Within rMS-RPBEl, Co1 Pd1 (Pmma, no. 51) is found to have a net magnetization of 1.16 Bohr magnetons per atom. Experiment gives Co1 Pd1 (phase not stated) a saturation moment per atom of 1.16 μB.